Calculated properties

Within r2SCAN+SOC, lithium on the zinc site ($\mathrm{Li_{Zn}}$) in AuCu$_{2}$Zn (space group P4/mmm) (1/8 substitution) is found to have a substitution energy E$_{sub}$ of -0.33 eV.
Indium on the molybdenum site ($\mathrm{In_{Mo}}$) (next to 6 Se) in NbMo$_{3}$Se$_{4}$Te$_{4}$ (space group P3m1) (1/9 substitution) was studied in vdW-DF-cx (remark: doubtful: it includes the strain energy of another functional's geometry), where its substitution energy E$_{sub}$ equals 2.65 eV.
Within r2SCAN, Co substituting for Ga in Mg2GaSbN4 (space group Pmn21) (1 in 4) is found to have a substitution energy E$_{sub}$ of 2.35 eV.
Nickel on the silver site ($\mathrm{Ni_{Ag}}$) in MnAu$_{2}$Ag (space group I$\bar{4}$m2) (1/9 substitution) was studied in PET-OMat-S (machine-learned potential), where its substitution energy E$_{sub}$ equals 0.00 eV.
Selenium on the phosphorus site ($\mathrm{Se_{P}}$) in Zr$_{5}$Pb$_{3}$P (space group P6$_{3}$/mcm) (1/4 substitution) was studied in MS1 (remark: doubtful: it includes the strain energy of another functional's geometry), where its substitution energy E$_{sub}$ equals 0.40 eV.
Within r2SCAN, H substituting for O (site 3 of 4) in Bi2Al4O9 (space group Pbam) (1 in 18) is found to have a substitution energy E$_{sub}$ of 6.15 eV.
Within r2SCAN, Ge substituting for Si in Co3Si (space group I4/mcm) (1 in 8) (remark: doubtful: the cell isn't fully relaxed) is found to have a substitution energy E$_{sub}$ of 0.94 eV.
Within HSE06+D3(BJ), gadolinium on the niobium site ($\mathrm{Gd_{Nb}}$) in 2H-niobium disulfide (1/8 substitution) (remark: doubtful: it includes the strain energy of another functional's geometry) is found to have a substitution energy E$_{sub}$ of -0.33 eV.